Sc2Sn (space group P6_3/mmc, no. 194) (on the lattice of Ti2Sn) was studied in DFT-r2SCAN, where its average nearest-neighbor distance equals 2.757 angstrom and its avg. 1NN shell distance (Sc site) equals 2.988 angstrom. Within DFT-HSE06, Ba2LaRuO6 (space group R-3, no. 148) (+2% uniaxial strain along [11-20], other dimensions held) (remark: not the ground state) is found to have an average nearest-neighbor distance of 2.165 angstrom, a shortest Ba–neighbor distance in the first coordination shell of 2.797 angstrom and a d_max from Ba to its first coordination shell of 3.189 angstrom. Within DFT-r2SCAN, HfC2 (space group P6/mmm, no. 191) (on the lattice of HfB2) is found to have an average nearest-neighbor distance of 2.044 angstrom and an average of the 3 shortest interatomic distances from the C site of 1.811 angstrom. Within DFT-r2SCAN, Na2ZnO2 (space group R-3m, no. 166) (on the lattice of Na2NiO2) is found to have an average nearest-neighbor distance of 2.140 angstrom and an average of the 6 shortest interatomic distances from the Zn site of 2.130 angstrom.